DFT results

According to PBEsol, Mn13Fe3 in Amm2 (-1.2% biaxial strain in the (100) plane) (remark: doubtful) has a longest distance from Mn to its first shell of neighbours of 2.536 Å and a strain normal to the (100) plane of 1.279 %.
According to PBEsol, Fe2Mn in C2/m (+3% uniaxial strain along [010]) has a longest distance from Mn to its first shell of neighbours of 2.491 Å and a mean transverse strain of -0.971 %.
According to PBEsol, Mn3Co3Ni2 in Immm has a longest distance from Mn to its first shell of neighbours of 2.922 Å.
According to r2SCAN, Ti5CrMn6 in Immm (at 10 GPa) has a longest distance from Mn to its first shell of neighbours of 3.008 Å and a change in volume of -4.294 %.
At the PBEsol level, MnFe14Co in Cmmm (-0.5% uniaxial strain along [100]) shows a longest distance from Mn to its first shell of neighbours of 2.413 Å and a mean transverse strain of 0.172 %.
At the PBEsol level, Sc2Mn2Ga2C in C2/m (at 5 GPa) shows a longest distance from Mn to its first shell of neighbours of 1.813 Å and a change in volume of -3.342 %.